With HISS, we obtain for As on O's site in β-Ga2O3 (space group C2/m) (on the O site with 3 Ga neighbours at a mean 1.87 Å, net spin 0 μB at charge +1 and 1 μB at charge 0, in a metastable form at charge 0) (remark: one charge is never the lowest (negative U)) a mass-weighted displacement ΔQ between the charge states (+1/0) of 3.60 amu^½ Å and a largest displacement of an atom between the charge states (+1/0) of 0.48 Å.
Calculations on the aqueous cleavage of the Si-N bond of Si(NHSiH3)(NH2)2-NHSiH3 (a cluster model of silicon nitride) by water (helped by H3PO4) (3 further explicit waters, etchant at 1 mol/L, associative path) with ωB97M-V/SMD//B3LYP-D4 (remark: this method missed its lab check; in ωB97M-V/SMD it lies below a neighboring minimum, so is no barrier from that side) yield a Gibbs energy of the third transition state relative to the separated reactants (2 H transfers, 25 °C) of 7.9 kJ/mol, a Gibbs energy of the fourth transition state relative to the separated reactants (H transfer, 25 °C) of -22.3 kJ/mol and a Gibbs energy of the fifth transition state relative to the separated reactants (H transfer, 25 °C) of -16.9 kJ/mol.
With r2SCAN ΔSCF on r2SCAN+rVV10 geometries, we obtain for a surface O atom (bonded to H, and to Si of the adsorbate; donating an H bond to O; 1.8 Å above the adsorbate-free surface's top heavy atom) beside reacted SiHCl3 (split into Cl2H2OSi (with OH from the slab, with no bond to the surface) and Cl (on Si)) on Si(100)(2×1) with 0.5 ML OH and 0.5 ML H paired on each dimer, with OH confined to one side of the row (coverage 0.85 per nm²) (remark: its lab check passed, but had no case like this; other products may be lower) a core-level O 1s binding energy (from the vacuum level of the adsorbate-free surface, calibrated to one measured line) of 536.79 eV.
Calculations on decomposition of surface-bound BH2OC(CH3)(CHC(CH3)(O)) to adsorbed acetylacetonate and adsorbed BH2 on copper (111) (acac: acetylacetonate) with harmonic transition-state theory on optB88-vdW//rev-vdW-DF2 (remark: the same calculation in rev-vdW-DF2 missed its lab check on barriers) yield a log10 of the forward rate constant in s⁻¹ (200 °C) of 3.0, a log10 of the forward rate constant in s⁻¹ (300 °C) of 4.8, a log10 of the forward rate constant in s⁻¹ (400 °C) of 6.0, a log10 of the backward rate constant in s⁻¹ (300 °C, per site at unit coverages) of 10.7 and a log10 of the reaction probability per collision from the gas (300 °C) of -10.6.
Calculations on gaseous RuH(CO)3 (name: tricarbonylhydridoruthenium) with ωB97M-V//ωB97X-D3(BJ) yield a change in the cation's energy on relaxing from the neutral's geometry of -1.76 eV and a change in the anion's energy on relaxing from the neutral's geometry of -0.29 eV.
Calculations on the polar Pca2₁ phase of HfO2 with 18.8 cat.% La and compensating vacancies on 4.69% of O sites (stress-free, one quasi-random Hf26La6O61 cell, single domain, axis 1 the long one and 3 along the polarization as counted from fluorite) with DFT-HSE06 (remark: not checked against measurements; the polar phase is strongly distorted) yield an elastic constant C44 of 78 GPa, an elastic constant C55 of 67 GPa and an elastic constant C66 of 69 GPa.
With r2SCAN ΔSCF, we obtain for an Al atom (bonded to 4 O at 1.81 to 1.99 Å and 1 N at 1.93 Å; 2.0 Å into the amorphous Al2O3 from the electrode's outer plane) in a stack of TiN(001)/a-Al2O3/TiN(001) stack (remark: atoms' shifts narrowly missed their lab check; one small model of the interface; the stack has a lower, rebuilt form; the oxide's binding energies are probably too high) a core-level Al 2p binding energy (from the Fermi level, calibrated to one measured line) of 75.38 eV.
Calculations on Pt on free-standing pristine 1L 1H-MoS2 under +4% biaxial strain (tensile) (where it lands) with r2SCAN+rVV10 (remark: this method missed its lab check) yield a distance from the sheet's mid-plane of 2.64 Å.
Calculations on an In atom (with a share of the trapped electrons; neighbours O at 2.14, 2.16, 2.28 and 2.58 Å; nearest metal Zn at 2.55 Å; 3.28 Å from the defect) at interstitial H (charge -1; as a hydroxyl; nearest metals Zn at 2.5 Å, Ga at 2.6 Å, Ga at 2.6 Å, Zn at 2.7 Å and In at 3.0 Å) in amorphous InGaZnO4 with DFT-r2SCAN (remark: such values missed their lab check, which had only other elements; a learned potential made the glass; it may ionize in a larger cell; metals trap two of the electrons, and in HSE06 such forms are almost never as stable as charge +1; includes a lasting rearrangement of the glass) yield a quadrupole coupling C_Q of ¹¹⁵In of -371 MHz and a field-gradient asymmetry η of 0.62.
With DFT-HSE06, we obtain for Sb on Al's site in CuAu-ordered GaAlAs2 (space group P-4m2) (an ordered alloy) an emission width at 300 K (hole capture at charge +1) of 0.27 eV.
With RPBE on rescaled r2SCAN geometries, we obtain for a free-standing (111) slab, 1.84 nm thick, of cubic CoSi2 (space group Fm-3m) (18 atomic layers, both faces Si-terminated and cut 0.77 Å above the next Co layer, with 8.2 N atoms/nm² adsorbed in an ordered layer on the top face, 300 K, current along [10-1]) (remark: not checked against measurements) a ballistic conductance per width of 15.1 G₀/nm, a ballistic conductance per cross-sectional area of 0.626 ×10¹⁵ S/m², a ratio to the bulk's ballistic conductance per area of 0.799, a ratio to the bulk's conductivity (at the same constant relaxation time) of 0.597 and a ratio to the clean film's ballistic conductance (along the same crystal direction) of 0.786.
Calculations on the gas-phase dissociative ionization e⁻ + SiHMe2 → SiHMe⁺ + CH3 + 2 e⁻ with B2GP-PLYP-D3(BJ)//ωB97X-D3(BJ) (remark: not checked against measurements) yield a thermochemical threshold energy at 0 K of 10.93 eV.